DFT results

formula  space group  case  theory  volume [Å³ per atom]
Sn2Si6C7Ge  R3m  -  PBEsol  12.7
C2MgN2Se2  No. 14  under an applied pressure of 1.5 GPa  PET-OMAD-S+D3(BJ) (machine-learned potential)  16.5
Cu2UF6  No. 150  -  HSE06  13.0
W2MoS2Se2Te2  P3m1  +1.5% biaxial strain in the (0001) plane  SevenNet-0+D3(BJ) (machine-learned potential)  21.3
CsLuCl2Br2  No. 160  -  r2SCAN  33.7
CrFeIr2  No. 47  biaxial ε∥ = +1%, (001) plane  MACE-MPA-0 (machine-learned potential)  13.5
PdAgCuS4  Imma  -  PBEsol  18.0
NbWMo  C2/m  at 16 GPa  PBEsol  15.2
LiFeHfTiO6  No. 146  -  r2SCAN+rVV10  10.6
POF  P21  -  HSE06+D3  16.8
Ti2TaMoCu2  P4mm  -  BLYP  15.9
Sr2PtNiO6  No. 148  biaxial ε∥ = -1%, (11-20) plane  r2SCAN  11.6